Calculated properties

Task: estimate the r²SCAN+D4 result for CdAsS$_2$Br in C2/m (remark: doubtful).
Answer: mean electronic relative permittivity 7.630 and long-wavelength refractive index (mean over directions) 2.762

Q: What does DFT (PBEsol) give for MgZn$_7$S$_8$ in P3m1?
A: The mean electronic relative permittivity is 5.767, the long-wavelength refractive index (mean over directions) is 2.401 and the birefringence (extraordinary less ordinary index) is 0.020.

Task: estimate the DFT (PBEsol) result for Na$_2$GeCl$_4$ in Cmmm.
Answer: mean electronic relative permittivity 3.219 and long-wavelength refractive index (mean over directions) 1.794

Task: estimate the r2SCAN meta-GGA result for K$_2$Al$_2$Se$_3$S in P1.
Answer: mean electronic relative permittivity 3.217 and long-wavelength refractive index (mean over directions) 1.794

Task: estimate the N12 result for SrHfO$_3$ in Cmcm.
Answer: mean electronic relative permittivity 4.196 and long-wavelength refractive index (mean over directions) 2.048

Q: What does HLE16 give for LaTiTaO$_6$ in P-31c (biaxially strained by +1% in the (0001) plane)?
A: The mean electronic relative permittivity is 5.403, the long-wavelength refractive index (mean over directions) is 2.325 and the birefringence (extraordinary less ordinary index) is -0.245.

Q: What does r²SCAN+D3(BJ)-ATM give for Ba$_3$In$_2$O$_6$ in I4/mmm (+2% (110) biaxial strain, out-of-plane dimension fixed)?
A: The mean electronic relative permittivity is 4.255 and the long-wavelength refractive index (mean over directions) is 2.063.

Q: What does DFT (PBEsol) give for MgTl$_2$SiS$_4$ in I-42m (remark: doubtful)?
A: The mean electronic relative permittivity is 7.665 and the long-wavelength refractive index (mean over directions) is 2.768.

Q: What does DFT (PBEsol) give for ScInY$_2$N$_4$ in Cm (remark: doubtful)?
A: The mean electronic relative permittivity is 9.521 and the long-wavelength refractive index (mean over directions) is 3.086.

Q: What does r2SCAN meta-GGA give for Sr$_4$O$_2$I$_3$Br in Cm?
A: The mean electronic relative permittivity is 3.536 and the long-wavelength refractive index (mean over directions) is 1.880.

Task: estimate the r²SCAN+D4 result for KHCl$_2$ in I4/mcm.
Answer: mean electronic relative permittivity 2.485, long-wavelength refractive index (mean over directions) 1.577 and birefringence (extraordinary less ordinary index) -0.129

Task: estimate the r2SCAN meta-GGA result for tetragonal SrZrO$_3$ in I4/mcm.
Answer: mean electronic relative permittivity 4.245, long-wavelength refractive index (mean over directions) 2.060 and birefringence (extraordinary less ordinary index) 0.026

Task: estimate the r2SCAN meta-GGA result for GaAl$_3$P$_2$Sb$_2$ in P-4m2 (-1% uniaxial strain parallel to [001]) (remark: doubtful).
Answer: mean electronic relative permittivity 9.715 and long-wavelength refractive index (mean over directions) 3.117

Task: estimate the r2SCAN meta-GGA result for MgScNS in P4/mmm (remark: doubtful: two programs disagree under PBEsol).
Answer: mean electronic relative permittivity 7.880 and long-wavelength refractive index (mean over directions) 2.807

Task: estimate the DFT-LDA result for KNaPbHgCl$_6$ in R3.
Answer: mean electronic relative permittivity 3.935 and long-wavelength refractive index (mean over directions) 1.984

Task: estimate the r²SCAN+D3(BJ) result for K$_2$CdFCl$_3$ in Immm.
Answer: mean electronic relative permittivity 2.556 and long-wavelength refractive index (mean over directions) 1.599

Q: What does r²SCAN+D4 give for SrZnCdF$_6$ in P312?
A: The mean electronic relative permittivity is 2.205, the long-wavelength refractive index (mean over directions) is 1.485 and the birefringence (extraordinary less ordinary index) is -0.038.

Q: What does r2SCAN meta-GGA give for KRbCdFCl$_3$ in Imm2?
A: The mean electronic relative permittivity is 2.558 and the long-wavelength refractive index (mean over directions) is 1.599.

Task: estimate the DFT (PBEsol) result for CsLiHgSe$_2$ in I-4m2 (remark: doubtful).
Answer: mean electronic relative permittivity 6.728 and long-wavelength refractive index (mean over directions) 2.594

Q: What does DFT (PBEsol) give for Li$_2$Ag$_2$TiS$_4$ in I-42m?
A: The mean electronic relative permittivity is 5.840 and the long-wavelength refractive index (mean over directions) is 2.417.

Task: estimate the EV93 result for RbHI2 in I4/mcm.
Answer: mean electronic relative permittivity 3.177, long-wavelength refractive index (mean over directions) 1.782 and birefringence (extraordinary less ordinary index) -0.265

Task: estimate the DFT (PBEsol) result for Mg$_2$BiPO$_6$ in Cmcm.
Answer: mean electronic relative permittivity 3.552 and long-wavelength refractive index (mean over directions) 1.885

Task: estimate the EV93 result for BaSe2Te in Cc.
Answer: mean electronic relative permittivity 7.980 and long-wavelength refractive index (mean over directions) 2.825

Task: estimate the r²SCAN+D4 result for SrCd$_2$O$_3$ in Immm (remark: doubtful).
Answer: mean electronic relative permittivity 4.826 and long-wavelength refractive index (mean over directions) 2.197

Task: estimate the r2SCAN meta-GGA result for SrBiF$_5$ in C2/c.
Answer: mean electronic relative permittivity 2.822 and long-wavelength refractive index (mean over directions) 1.680

Q: What does DFT-LDA give for Rb$_4$OSe in P4/mmm (remark: doubtful)?
A: The mean electronic relative permittivity is 3.675 and the long-wavelength refractive index (mean over directions) is 1.917.

Q: What does DFT (PBEsol) give for CsRbAu$_2$Te$_2$Se$_4$ in C2 (under uniaxial strain of +1% in the [100] direction, other dimensions fixed) (remark: doubtful)?
A: The mean electronic relative permittivity is 10.17 and the long-wavelength refractive index (mean over directions) is 3.189.

Task: estimate the DFT (PBEsol) result for Li$_2$Al$_2$SeS$_3$ in C2.
Answer: mean electronic relative permittivity 4.593 and long-wavelength refractive index (mean over directions) 2.143

Task: estimate the r2SCAN meta-GGA result for K$_3$F$_2$Br in Immm.
Answer: mean electronic relative permittivity 2.145 and long-wavelength refractive index (mean over directions) 1.464

Task: estimate the DFT (PBEsol) result for Cs$_2$SnCl$_4$I$_2$ in I4/mmm (remark: doubtful).
Answer: mean electronic relative permittivity 3.661 and long-wavelength refractive index (mean over directions) 1.913

Task: estimate the DFT (PBEsol) result for Ag$_2$GaAlSe$_4$ in I-4 (remark: doubtful).
Answer: mean electronic relative permittivity 8.609, mean lattice thermal conductivity at 300 K 1.107 W/(m K), lattice thermal conductivity across the c axis at 300 K 1.195 W/(m K), lattice thermal conductivity along the c axis at 300 K 0.932 W/(m K), mean lattice thermal conductivity at 300 K with a single isotope of each element 1.111 W/(m K) and long-wavelength refractive index (mean over directions) 2.934

Q: What does r²SCAN+D3(BJ)-ATM give for Na$_2$NbO$_3$F in I4mm?
A: The mean electronic relative permittivity is 3.424, the long-wavelength refractive index (mean over directions) is 1.851 and the birefringence (extraordinary less ordinary index) is -0.327.